First-principles data

Compound, Case, Theory, Remark, E_seg vs. interstitial solute in bulk W (E_seg < 0: segregation favored) [eV]
O at the bcc W Σ5 (210)[001] symmetric tilt GB, "most stable interstitial site, one solute atom per 0.90 nm²", DFT (r2SCAN), this method missed its lab check, -3.41